r²SCAN+rVV10 run on NH2/NH-terminated β-Si3N4(10-10) (4.5 NH2/nm², 4.5 NH/nm²), etch step (*N)3Si(NH2) + HF(g) + HF(g) → (*N)2SiF(NH2) + *NH + HF(g) (HF breaking the Si-N back bond, with a second HF as the proton's relay), A_cell = 1.32 nm² (remark: the saddle covers only a later part of the step; charges from the smooth valence density) finished: Bader charge of the reacting N atom at the transition state = -2.05 e, Bader charge of the reacting Si atom at the transition state = 3.03 e